{"formula": "an isolated pair of neutral O and As atoms", "case": "lowest electronic state found, relative to the separate atoms", "xc": "scalar-relativistic ωB97M-V", "remark": "not checked against measurements", "potential energy of interaction with the atoms 0.15 Å apart [eV]": 8899.1, "potential energy of interaction with the atoms 0.2 Å apart [eV]": 5087.4, "potential energy of interaction with the atoms 0.25 Å apart [eV]": 3241.1, "potential energy of interaction with the atoms 0.3 Å apart [eV]": 2182.6, "potential energy of interaction with the atoms 0.35 Å apart [eV]": 1479.2, "potential energy of interaction with the atoms 0.4 Å apart [eV]": 1027.7}
{"formula": "an isolated pair of neutral Ge and Rh atoms", "case": "lowest electronic state found, relative to the separate atoms", "xc": "scalar-relativistic ωB97M-V", "remark": "not checked against measurements", "potential energy of interaction with the atoms 1.3 Å apart [eV]": 35.49, "potential energy of interaction with the atoms 1.4 Å apart [eV]": 20.31, "potential energy of interaction with the atoms 1.5 Å apart [eV]": 10.78, "potential energy of interaction with the atoms 1.6 Å apart [eV]": 4.802, "potential energy of interaction with the atoms 1.8 Å apart [eV]": -1.091, "potential energy of interaction with the atoms 2 Å apart [eV]": -2.912}
{"formula": "isolated neutral Rb–La diatomic system", "case": "lowest electronic state found, relative to the separated-atom limit", "xc": "scalar-relativistic CCSD(T)", "remark": "not checked against measurements", "potential energy of interaction with the atoms 1.6 Å apart [eV]": 33.98, "potential energy of interaction with the atoms 1.8 Å apart [eV]": 18.01, "potential energy of interaction with the atoms 2 Å apart [eV]": 9.464, "potential energy of interaction with the atoms 2.2 Å apart [eV]": 4.778, "potential energy of interaction with the atoms 2.4 Å apart [eV]": 2.332, "potential energy of interaction with the atoms 2.6 Å apart [eV]": 1.078}
{"formula": "an isolated pair of neutral Ni atoms", "case": "lowest electronic state found, relative to the separate atoms", "xc": "scalar-relativistic Hartree-Fock", "remark": "not checked against measurements", "potential energy of interaction with the atoms 2 Å apart [eV]": 2.638}
{"formula": "an isolated pair of neutral Ni and Os atoms", "case": "lowest electronic state found, relative to the separate atoms", "xc": "scalar-relativistic r2SCAN", "remark": "not checked against measurements; lacks spin-orbit coupling, which matters here", "potential energy of interaction with the atoms 1.6 Å apart [eV]": 3.853, "potential energy of interaction with the atoms 1.8 Å apart [eV]": -0.987, "potential energy of interaction with the atoms 2 Å apart [eV]": -2.496}
{"formula": "isolated neutral Lu–Pt diatomic system", "case": "lowest electronic state found, relative to the separated-atom limit", "xc": "scalar-relativistic MP2", "remark": "not checked against measurements; lacks spin-orbit coupling, which matters here; far from CCSD(T), as second order isn't enough", "potential energy of interaction with the atoms 1.6 Å apart [eV]": 8.757, "potential energy of interaction with the atoms 1.8 Å apart [eV]": -1.367}
{"formula": "isolated neutral In–Sn diatomic system", "case": "lowest electronic state found, relative to the separated-atom limit", "xc": "scalar-relativistic CCSD(T)", "remark": "not checked against measurements", "potential energy of interaction with the atoms 1 Å apart [eV]": 285.9, "potential energy of interaction with the atoms 1.1 Å apart [eV]": 183.6, "potential energy of interaction with the atoms 1.2 Å apart [eV]": 117.6, "potential energy of interaction with the atoms 1.3 Å apart [eV]": 75.44, "potential energy of interaction with the atoms 1.4 Å apart [eV]": 48.77, "potential energy of interaction with the atoms 1.5 Å apart [eV]": 31.70}
{"formula": "isolated neutral Hf–Pt diatomic system", "case": "lowest electronic state found, relative to the separated-atom limit", "xc": "scalar-relativistic LDA", "remark": "not checked against measurements; lacks spin-orbit coupling, which matters here", "potential energy of interaction with the atoms 1.8 Å apart [eV]": -2.871, "potential energy of interaction with the atoms 2 Å apart [eV]": -6.571}
{"formula": "isolated neutral Be–Cl diatomic system", "case": "lowest electronic state found, relative to the separated-atom limit", "xc": "scalar-relativistic LDA", "remark": "not checked against measurements", "potential energy of interaction with the atoms 1.3 Å apart [eV]": 0.511, "potential energy of interaction with the atoms 1.4 Å apart [eV]": -2.036, "potential energy of interaction with the atoms 1.5 Å apart [eV]": -3.538}
{"formula": "isolated neutral F–W diatomic system", "case": "lowest electronic state found, relative to the separated-atom limit", "xc": "scalar-relativistic LDA", "remark": "not checked against measurements; lacks spin-orbit coupling, which matters here", "potential energy of interaction with the atoms 0.8 Å apart [eV]": 160.5, "potential energy of interaction with the atoms 0.9 Å apart [eV]": 92.33, "potential energy of interaction with the atoms 1 Å apart [eV]": 52.44, "potential energy of interaction with the atoms 1.1 Å apart [eV]": 28.42, "potential energy of interaction with the atoms 1.2 Å apart [eV]": 13.69, "potential energy of interaction with the atoms 1.3 Å apart [eV]": 4.749}
{"formula": "isolated neutral Ar–Cs diatomic system", "case": "lowest electronic state found, relative to the separated-atom limit", "xc": "scalar-relativistic CCSD(T)", "remark": "not checked against measurements", "potential energy of interaction with the atoms 0.4 Å apart [eV]": 3165.6, "potential energy of interaction with the atoms 0.45 Å apart [eV]": 2312.4, "potential energy of interaction with the atoms 0.5 Å apart [eV]": 1739.9, "potential energy of interaction with the atoms 0.6 Å apart [eV]": 1012.5, "potential energy of interaction with the atoms 0.7 Å apart [eV]": 617.3, "potential energy of interaction with the atoms 0.8 Å apart [eV]": 404.7}
{"formula": "isolated neutral Na–As diatomic system", "case": "lowest electronic state found, relative to the separated-atom limit", "xc": "scalar-relativistic ωB97M-V", "remark": "not checked against measurements", "potential energy of interaction with the atoms 0.5 Å apart [eV]": 734.6, "potential energy of interaction with the atoms 0.6 Å apart [eV]": 433.3, "potential energy of interaction with the atoms 0.7 Å apart [eV]": 258.9, "potential energy of interaction with the atoms 0.8 Å apart [eV]": 153.8, "potential energy of interaction with the atoms 0.9 Å apart [eV]": 93.24, "potential energy of interaction with the atoms 1 Å apart [eV]": 58.50}
{"formula": "isolated neutral Sr–Hf diatomic system", "case": "lowest electronic state found, relative to the separated-atom limit", "xc": "scalar-relativistic MP2", "remark": "not checked against measurements", "potential energy of interaction with the atoms 0.45 Å apart [eV]": 4483.3, "potential energy of interaction with the atoms 0.5 Å apart [eV]": 3205.2, "potential energy of interaction with the atoms 0.6 Å apart [eV]": 1671.3, "potential energy of interaction with the atoms 0.7 Å apart [eV]": 941.5, "potential energy of interaction with the atoms 0.8 Å apart [eV]": 565.1, "potential energy of interaction with the atoms 0.9 Å apart [eV]": 350.5}
{"formula": "an isolated pair of neutral S and Ge atoms", "case": "lowest electronic state found, relative to the separate atoms", "xc": "scalar-relativistic ωB97M-V", "remark": "not checked against measurements", "potential energy of interaction with the atoms 0.2 Å apart [eV]": 9648.2, "potential energy of interaction with the atoms 0.25 Å apart [eV]": 5993.9, "potential energy of interaction with the atoms 0.3 Å apart [eV]": 3870.5, "potential energy of interaction with the atoms 0.35 Å apart [eV]": 2614.8, "potential energy of interaction with the atoms 0.4 Å apart [eV]": 1845.0, "potential energy of interaction with the atoms 0.45 Å apart [eV]": 1351.9}
{"formula": "isolated neutral Y–Sn diatomic system", "case": "lowest electronic state found, relative to the separated-atom limit", "xc": "scalar-relativistic MP2", "remark": "not checked against measurements", "potential energy of interaction with the atoms 2.6 Å apart [eV]": -1.482}
{"formula": "isolated neutral Cr–W diatomic system", "case": "lowest electronic state found, relative to the separated-atom limit", "xc": "scalar-relativistic Hartree-Fock", "remark": "not checked against measurements; lacks spin-orbit coupling, which matters here", "potential energy of interaction with the atoms 1.6 Å apart [eV]": 9.430, "potential energy of interaction with the atoms 1.8 Å apart [eV]": 4.846, "potential energy of interaction with the atoms 2 Å apart [eV]": 2.538}
{"formula": "isolated neutral S–Ba diatomic system", "case": "lowest electronic state found, relative to the separated-atom limit", "xc": "scalar-relativistic PBE0", "remark": "not checked against measurements", "potential energy of interaction with the atoms 1.2 Å apart [eV]": 77.85, "potential energy of interaction with the atoms 1.3 Å apart [eV]": 51.87, "potential energy of interaction with the atoms 1.4 Å apart [eV]": 33.93, "potential energy of interaction with the atoms 1.5 Å apart [eV]": 21.71, "potential energy of interaction with the atoms 1.6 Å apart [eV]": 13.41, "potential energy of interaction with the atoms 1.8 Å apart [eV]": 3.510}
{"formula": "an isolated pair of neutral Rb and Ag atoms", "case": "lowest electronic state found, relative to the separate atoms", "xc": "scalar-relativistic ωB97M-V", "remark": "not checked against measurements", "potential energy of interaction with the atoms 0.7 Å apart [eV]": 867.8, "potential energy of interaction with the atoms 0.8 Å apart [eV]": 530.7, "potential energy of interaction with the atoms 0.9 Å apart [eV]": 322.9, "potential energy of interaction with the atoms 1 Å apart [eV]": 199.5, "potential energy of interaction with the atoms 1.1 Å apart [eV]": 126.4, "potential energy of interaction with the atoms 1.2 Å apart [eV]": 81.89}
{"formula": "isolated neutral Co–Zn diatomic system", "case": "lowest electronic state found, relative to the separated-atom limit", "xc": "scalar-relativistic LDA", "remark": "not checked against measurements", "potential energy of interaction with the atoms 0.25 Å apart [eV]": 8519.4, "potential energy of interaction with the atoms 0.3 Å apart [eV]": 5518.2, "potential energy of interaction with the atoms 0.35 Å apart [eV]": 3783.1, "potential energy of interaction with the atoms 0.4 Å apart [eV]": 2573.6, "potential energy of interaction with the atoms 0.45 Å apart [eV]": 1761.9, "potential energy of interaction with the atoms 0.5 Å apart [eV]": 1238.0}
{"formula": "isolated neutral Br–Sr diatomic system", "case": "lowest electronic state found, relative to the separated-atom limit", "xc": "scalar-relativistic Hartree-Fock", "remark": "not checked against measurements", "potential energy of interaction with the atoms 0.7 Å apart [eV]": 667.4, "potential energy of interaction with the atoms 0.8 Å apart [eV]": 416.7, "potential energy of interaction with the atoms 0.9 Å apart [eV]": 274.9, "potential energy of interaction with the atoms 1 Å apart [eV]": 186.1, "potential energy of interaction with the atoms 1.1 Å apart [eV]": 127.6, "potential energy of interaction with the atoms 1.2 Å apart [eV]": 88.72}
{"formula": "isolated neutral Si–Zr diatomic system", "case": "lowest electronic state found, relative to the separated-atom limit", "xc": "scalar-relativistic LDA", "remark": "not checked against measurements", "potential energy of interaction with the atoms 0.2 Å apart [eV]": 10347.7, "potential energy of interaction with the atoms 0.25 Å apart [eV]": 6350.3, "potential energy of interaction with the atoms 0.3 Å apart [eV]": 4134.3, "potential energy of interaction with the atoms 0.35 Å apart [eV]": 2843.7, "potential energy of interaction with the atoms 0.4 Å apart [eV]": 2046.4, "potential energy of interaction with the atoms 0.45 Å apart [eV]": 1504.6}
{"formula": "isolated neutral Mg–Sn diatomic system", "case": "lowest electronic state found, relative to the separated-atom limit", "xc": "scalar-relativistic PBE0", "remark": "not checked against measurements", "potential energy of interaction with the atoms 1.8 Å apart [eV]": 5.058, "potential energy of interaction with the atoms 2 Å apart [eV]": 1.915, "potential energy of interaction with the atoms 2.2 Å apart [eV]": 0.247, "potential energy of interaction with the atoms 2.4 Å apart [eV]": -0.561}
{"formula": "isolated neutral Fe–Cd diatomic system", "case": "lowest electronic state found, relative to the separated-atom limit", "xc": "scalar-relativistic ωB97M-V", "remark": "not checked against measurements", "potential energy of interaction with the atoms 0.7 Å apart [eV]": 587.2, "potential energy of interaction with the atoms 0.8 Å apart [eV]": 350.2, "potential energy of interaction with the atoms 0.9 Å apart [eV]": 220.6, "potential energy of interaction with the atoms 1 Å apart [eV]": 143.7, "potential energy of interaction with the atoms 1.1 Å apart [eV]": 94.51, "potential energy of interaction with the atoms 1.2 Å apart [eV]": 62.95}
{"formula": "an isolated pair of neutral Os and Pb atoms", "case": "lowest electronic state found, relative to the separate atoms", "xc": "scalar-relativistic LDA", "remark": "not checked against measurements", "potential energy of interaction with the atoms 0.45 Å apart [eV]": 8123.0, "potential energy of interaction with the atoms 0.5 Å apart [eV]": 5632.0, "potential energy of interaction with the atoms 0.6 Å apart [eV]": 2922.7, "potential energy of interaction with the atoms 0.7 Å apart [eV]": 1633.1, "potential energy of interaction with the atoms 0.8 Å apart [eV]": 952.6, "potential energy of interaction with the atoms 0.9 Å apart [eV]": 575.0}